Computed values

Q: What does r2SCAN give for Co4Al (space group I4/m)?
A: The 3d-projected electron count per Co site in the occupied bands is 7.8, the band center ε_3d − EF of occupied Co states is -2.70 eV, the 3p-projected electron count per Al site in the occupied bands is 2.7 and the band center ε_3p − EF of occupied Al states is -4.23 eV.